DFT results

* orthorhombic MoSi6W2 [C222], (001) plane strained biaxially by -1%: PBE0 computed minimum direct band gap 1.845 eV
* L12 AuNi3: DFT (r2SCAN) (remark: without LO-TO splitting) highest optical phonon frequency at Γ 251 1/cm
* trigonal MgO2Zn [P3m1], +1.5% strain applied along the [11-20] axis: DFT-PBEsol average volume per atom 12 Å³ per atom
* cubic Fe3Ni8Si5 [Pm-3m]: DFT-PBE maximum local spin moment 2.670 Bohr magnetons
* rhombohedral O2SrTi [R3m]: vdW-DF-C09 electronic DOS in a window of about ±0.2 eV centered on the Fermi energy 0.614 states/eV per atom, ⟨vF⟩ 2.370 10⁵ m/s, DOS spin polarization near EF -15.93 %, maximum local spin moment 0.454 Bohr magnetons
* FeSi-type RuSi [P213], (110) plane strained biaxially by +1.5%, remaining dimensions unchanged: DFT-PBE average distance from each atom to its closest neighbor 2.403 angstrom, shortest Ru–neighbor distance in the first coordination shell 2.395 angstrom, maximum distance from Ru to its first-shell neighbors 2.941 angstrom
* tetragonal CGe3 [P-4m2]: DFT-PBEsol electronic DOS in a window of about ±0.2 eV centered on the Fermi energy 0.124 states/eV per atom
* Co2ZnGe [Fm-3m]: DFT-PBEsol computed bandgap energy 0.0 eV
* orthorhombic Al3Pt5 [Pbam], (001) plane strained biaxially by -2.4%: PET-OMat-S (machine-learned potential) strain-induced change in total energy 12.94 meV/atom, half-trace of the in-plane stress tensor (compression negative) -5.935 GPa
* CsGeCl3 [Pm-3m], on the lattice of CsGeBr3: CHGNet 0.3.0 (machine-learned potential) minimum optical phonon frequency ω_min at the Γ point (imaginary modes negative) -194.2 1/cm
* rhombohedral O6Pb2TiZr [R3m], (0001) plane strained biaxially by +1.6%: DFT-PBEsol lattice strain Δd/d0 of the (0001) planes -1.218 %
* LiAgH2 [Pmn21]: DFT-PBEsol directional harmonic mean hole mass ⟨1/mh*⟩⁻¹ 0.358 m_0, VRH shear modulus G 22.61 GPa, Young's modulus E in the Hill approximation 58.92 GPa, VRH Poisson's ratio 0.303, longitudinal sound velocity vl (polycrystalline) 4.091 km s⁻¹